Calculated properties

Within HISS, rock-salt beryllium sulfide (remark: doubtful: it includes the strain energy of another functional's geometry) is found to have a relative energy vs. the wurtzite polymorph of 649.8 meV per atom.